Simulation summary

YMgPd₄ (F4̄3m, cubic) was studied in DFT (r2SCAN), where its interband ε2 at 3 eV equals 9.7 and its interband ε2 at 5 eV equals 6.6.